Computed values

## gaseous CH2CCHNH2, 10 Pa in N2 carrier gas at 100 Pa
unimolecular rate theory on r²SCAN-D4//PBE0-D3(BJ) results
remark: the same calculation in ωB97M-V missed its lab check on main-group rates; faster routes may be missing
log10 of an upper bound on the total one-step unimolecular decomposition rate in s⁻¹ (100 °C): -23.9
log10 of an upper bound on the total one-step unimolecular decomposition rate in s⁻¹ (200 °C): -15.1
log10 of an upper bound on the total one-step unimolecular decomposition rate in s⁻¹ (300 °C): -9.6
log10 of an upper bound on the total one-step unimolecular decomposition rate in s⁻¹ (400 °C): -5.8
temperature at which an upper bound on the total one-step unimolecular decomposition rate reaches 0.01 s⁻¹: 555 °C

## gaseous Pt(PF3)4, 10 Pa in N2 carrier gas at 100 Pa
unimolecular rate theory on PBE0-D3(BJ) results
remark: the same calculation in ωB97M-V missed its lab check on main-group rates
log10 of an upper bound on the total one-step unimolecular decomposition rate in s⁻¹ (100 °C): 3.3